Calculated properties

| compound | symmetry | case | functional | remark | result |
|---|---|---|---|---|---|
| dissociation of [Bi(C$_6$H$_4$O$_2$)(H$_2$O)$_3$]⁺ into [Bi(C$_6$H$_4$O$_2$)(OH)(H$_2$O)$_2$] and H⁺ in aqueous solution | - | ligand, in any protonation state: catecholate | ωB97M-V/SMD//B3LYP-D4 with 12 explicit outer waters plus a DLPNO-CCSD(T) correction found without them | the same calculation in ωB97M-V/SMD missed its lab check; the method's mean absolute error on like measurements is 1.9 log units | acid dissociation constant (pKa) at 25 °C 3.3 |
| AlN(0001) with 75% of the surface Al atoms terminated by OH and 25% by H$_2$O, after adsorption of 8.0 HF/nm² | - | removal of one surface atom as AlF3(g), periodic surface cell, 1.00 nm² in area | rev-vdW-DF2//r²SCAN+rVV10 | not checked against measurements; a rebuilt layer, which a real surface needn't reach; an upper bound; the polar slab has an unscreened field; the starting surface has a lower form | lowest removal energy found among the sites, with any ligands supplied by the surface 4.30 eV |
| adsorbate-free Ir(111) | - | band of the antisymmetric C-H stretch of CH3 bonded to N (the highest in wavenumber of 3 such; one mode per cell) at the reacting site after the step Hf(NMe2)4 → Hf(NMe2)3* + NMe2*, computational cell 1.0 nm² in area | PBEsol | not checked against measurements; the product may have lower forms | IR band intensity per simulation cell (electric field along the surface normal) 0.4 km/mol |
| amorphous ternary oxide containing gallium and zinc in a mole ratio of 1 to 5 | - | Ga atom (bonded to 4 O; 3.62 Å from the defect) at an O vacancy (charge +2; the missing O was bonded to 2 Ga and 1 Zn; nearest metals Ga at 1.9 Å, Zn at 2.2 Å, Zn at 3.3 Å, Zn at 3.5 Å and Zn at 3.5 Å) | HSE06 on r²SCAN geometries | such values missed their lab check; a learned potential made the glass; includes a lasting rearrangement of the glass | gallium-71 quadrupolar coupling C_Q 19.3 MHz |
| β-Ga2O3 | C2/m | Mg on Ga's site next to a vacancy of Ga, on the Ga site with 4 O neighbours at a mean 1.84 Å and the Ga site with 4 O neighbours at a mean 1.84 Å, net spin 2 μB at charge +2 and 1 μB at charge +1 | HSE06 | the same atoms are lower as another defect; the host also self-traps holes; from an extrapolated curve; such barriers missed their lab check, and real ones can be far lower | ΔE$_b$ for hole capture, q = +1 (classical, from potential energy curves along the configuration coordinate) 0.08 eV; activation barrier for capture of a hole at charge +1, Marcus model 0.09 eV |
| AlN, layered hexagonal, buckling suppressed by constraint, cation-site dopants Ca (8.33%) and Hf (8.33%) | - | epitaxial constraint: wurtzite-phase (0001), biaxial strain -2%, single quasirandom configuration, Al$_{40}$Ca$_4$Hf$_4$N$_{48}$ | r²SCAN+rVV10 | not checked against measurements | unit-cell parameter a 3.139 Å; c-axis lattice parameter 4.702 Å |
| aqueous oxidation of the Si-Si bond of SiH-Si at a corner of a ten-atom cage cut from silicon and capped with H, as on a (111) face (a cluster model of silicon) by peracetic acid with HF | - | +3 explicit H2O, [preassociated etchant] = 1 M, stepwise oxidation | PBE0-D3(BJ)/SMD//B3LYP-D4 | this method missed its lab check | G$_{rel}$ of the reactant complex (RC) at 25 °C, with the infinitely separated reactants set to zero 19.1 kJ/mol; ΔG(separated reactants → intermediate adduct) at 25 °C 101.5 kJ/mol; Gibbs free energy change from the separate reactants to transition state 2 (Si–O bond formation, Si–Si and O–O bond rupture, H transfer) at 25 °C 105.3 kJ/mol; product-complex free energy at 25 °C, referenced to the free reactants -421.9 kJ/mol |
| cyclo[C(O)CHCHCHCHCH]_ads → cyclo[CCHCHCHCHCH]_ads + O_ads at the rhodium (100) surface | - | - | rev-vdW-DF2 | - | O-C separation at the saddle point for the dissociating bond 2.17 Å; rigid-slab imaginary frequency at the first-order saddle point, given as a positive number 240 cm-1; net adsorbate charge at the transition state from Bader analysis -0.79 e; ZPE difference between transition state and initial state -0.07 eV |
| alpha-MoTe$_2$ | - | point defect Zn$_{Mo}$ | r²SCAN+rVV10 | - | nearest-neighbour distance d$_{NN}$ of Zn (neighbour: Te), charge +2 2.72 Å; off-centre displacement of the Zn atom at charge +2 0.18 Å; nearest-neighbour distance d$_{NN}$ of Zn (neighbour: Te), charge -2 2.66 Å; off-centre displacement of the Zn atom at charge -2 0.97 Å |
| amorphous Ga-Zn oxide (Ga:Zn = 2:1) | - | Zn atom (with a share of the trapped electrons; neighbours O at 2.04, 2.05 and 2.07 Å; nearest metal Ga at 2.42 Å; 5.19 Å from the defect) at interstitial H (charge -1; as a hydroxyl; nearest metals Ga at 2.4 Å, Ga at 2.6 Å, Ga at 2.8 Å, Ga at 2.9 Å and Ga at 3.1 Å) | r²SCAN | such values missed their lab check; a learned potential made the glass; metals trap two of the electrons | C_Q (e²qQ/h) of ⁶⁷Zn 15.2 MHz; EFG asymmetry parameter η 0.69 |
| hydroxylated α-cristobalite SiO$_2$(101) (single silanols, 4.9 OH/nm²) | - | band of the bend of OH bonded to In (mixed with the torsion of OH bonded to Si; the higher in wavenumber of 2 such; one mode per cell) at the reacting site after the step In-O-H* + HfCl4 → In-O-HfCl3* + HCl (earlier: InMe3 binds at O-H and loses Me as CH4, then H2O replaces the grafted group's Me with OH, releasing CH4 (twice)), computational cell 1.6 nm² in area | r²SCAN+rVV10 | not checked against measurements; the product may have lower forms | IR band intensity per simulation cell (electric field along the surface normal) 18 km/mol |
| 4H-SiC | - | (As$_{Si}$ + B$_{C}$) complex, 4H polytype, charge +1, spin 1/2, on the quasi-cubic site of C and the quasi-cubic site of Si, about C1 symmetry, nucleus: Si with 3 C at 1.88 to 1.89 Å and 1 B at 1.93 Å, 1.93 Å from the atom with the most spin | HSE06 | probably depends on the cell's size | spin density integrated over the atom's Voronoi cell 0.001 electrons; s-projected spin magnetization within the atom's PAW sphere -0.002 electrons; p contribution to the site's PAW-sphere spin magnetisation -0.005 electrons; integrated d spin density inside the atomic PAW sphere 0.005 electrons |